Simulation summary

NbO$_{8}$Ti$_{2}$V [Pmmm], (001) in-plane biaxial strain of -0.5% | PET-OMat-S (machine-learned potential) | cell volume per atom 11 A^3/atom
Br$_{2}$ClCuNa$_{2}$ [P3m1] | DFT-LDA | cell volume per atom 21 A^3/atom
ordered Sc$_{0.5}$In$_{0.5}$N [R-3m] | PET-OMat-S (machine-learned potential) | cell volume per atom 12 A^3/atom
CGeSi$_{14}$ [P3m1], under uniaxial strain of +0.8% in the [11-20] direction | PET-OMat-S (machine-learned potential) | cell volume per atom 19 A^3/atom